DFT results

With r²SCAN, we obtain for Ti5TaC3 (titanium tantalum carbide) [C2/m] a net magnetic moment of 0.00 μB per atom.
Calculations on pyrochlore Pt2Dy2O7 with r²SCAN (remark: 4f moments left out) yield a net magnetic moment of 0.00 μB per atom.